formula & symmetry & case & theory & remark & result \\
\hline
Ta2O4S & C2/m & - & DFT-PBEsol & without LO-TO splitting & highest-frequency Γ mode without LO–TO splitting 933 1/cm \\
Bi$_2$AlFeO$_6$ & R3, no. 146 & -3% [0001] uniaxial strain & DFT-PBEsol & not the ground state & highest spin moment of any atom 3.947 μB; total energy per atom referenced to zero strain 5.582 meV atom⁻¹; σ (uniaxial, tension positive) -4.871 GPa \\
Mg$_2$CdZnO$_4$ & P4mm, no. 99 & - & DFT-PBEsol & - & V/N 11 Å3/atom \\
Rh$_3$Si$_2$ & P$\bar{3}$m1, no. 164 & +1.5% isotropic strain within the (10$\bar{1}$0) plane & MACE-MPA-0 (machine-learned potential) & - & V/N 14 Å3/atom \\